First-principles data

r²SCAN gives ScLuSi in I4/mmm, tetragonal a formation energy of -0.69 eV/atom. SCAN+rVV10 gives Al3N2P in Cmc21, orthorhombic (remark: doubtful: it includes the strain energy of another functional's geometry) a formation energy of -1.26 eV/atom. mBEEF gives MgLuPd4In2 in R-3m (remark: doubtful: it includes the strain energy of another functional's geometry) a formation energy of -0.84 eV/atom. GGA-PBEsol gives Hf6CrSn2 in P-62m a formation energy of -0.28 eV/atom.